First-principles data

Crystal & System & Method & Bader charge q of the cobalt atom [e] & Total Bader charge on the ligands [e] & Δz(Co), outward positive [Å] & Minimum Co-surface bond length [Å] & no. of Co-surface bonds left \\
\hline
bare CoO(100) & top Co atom (originally bonded to 5 O) carrying 2 Cl and 2 NH3 (the surface has 2 H on its O atoms), 1.42 nm² cell & r2SCAN+rVV10 & 1.19 & -1.24 & 2.06 & 1.94 & 1 \\